| Crystal | Space group | System | Method | Result |
|---|---|---|---|---|
| Al3Ga2InSb6 | P3m1 | Hg-for-Ga substitution (HgGa) (site 2 of 2), 1 in every 6 substituted | DFT (PBE) | a 4.459 Å; c lattice constant 21.84 Å; mean distance between the dopant and its 4 nearest neighbours 2.812 Å; atomic volume change ΔΩ/Ω0 0.442 % |
| ordered In0.75Ga0.25Te | P-1 | (010)-oriented surface, thickness t = 20.9 Å | DFT (PBEsol) | work function 4.11 eV |